Calculated properties

Task: estimate the optB88-vdW//rev-vdW-DF2 result for the CH3CH + O → CH2CH + OH reaction with all species adsorbed on Ni(111) (remark: not checked against measurements).
Answer: reaction energy for separately adsorbed reactants and products 0.18 eV

Task: estimate the r2SCAN+rVV10 result for the band of the symmetric Mo-N stretch of NH2 bonded to two Mo (mixed with the skeletal bend at Mo bonded to 10 Mo and N; one mode per cell) at the reacting site after the step NH3 → NH2* + H* (NH3 dissociates at a bond to H) on bare (110)-oriented Mo (1.1 nm² supercell) (remark: the product may have lower forms).
Answer: average length of the stretching bonds 2.170 Å, Cartesian interatomic force constant along the bond 7.6 eV/Å² and share of the assigned vibration in the band 67 %

Task: estimate the r2SCAN+rVV10 result for EtSH adsorbed on hydroxylated wurtzite ZnO(10-10), with 3.0 terminal OH, 3.0 bridging OH and 3.0 H2O per nm² (non-dissociative adsorption, θ = 0.75 nm⁻²) (remark: not checked against measurements; at best metastable, as a reacted form is lower in r2SCAN+rVV10).
Answer: adsorption energy E_ads (negative = exothermic) -0.54 eV

Task: estimate the optB88-vdW//r2SCAN+rVV10 result for the reaction [C8H11O2Si]* + Mo(CO)6 → [C8H11O2Si]Mo(CO)5* + CO at a full inhibitor layer of trimethoxy(phenyl)silane (bound by SiPh(OMe)3 + H* → SiC8H11O2* + CH4O; 2.1 per nm²) on amorphous SiO2 surface with an OH density of 4.1 nm⁻² (1.45 nm² surface unit cell) (remark: not checked against measurements; one patch of a glass that a learned potential made; the slab has a lower form).
Answer: apparent barrier (transition state vs. separated reactants) 0.41 eV, activation barrier relative to the adsorbed state 1.23 eV, reaction energy with the products still adsorbed, referenced to the separated reactants -0.04 eV and reaction energy between isolated reactants and isolated products 0.27 eV